Formula & Space group & System & Theory & Calculated widest gap near the Fermi level [eV] & Calculated gap between filled and empty levels [eV] \\
\hline
ordered Mg$_{0.5}$Cd$_{0.5}$Se$_{0.25}$Te$_{0.75}$ & Pmm2 & neutral tellurium vacancy (V$_{Te}$) (site 2 of 2), 32 atoms per supercell & BLYP+D3(BJ) & 1.593 & 1.593 \\